First-principles data

- willemite-II silicon nitride, selenium substituting for nitrogen (Se_N), 1 in every 16 substituted: PBE+D3 (remark: doubtful) total spin moment ms of the cell 0.481 Bohr magnetons, largest atomic spin magnetic moment 0.123 Bohr magnetons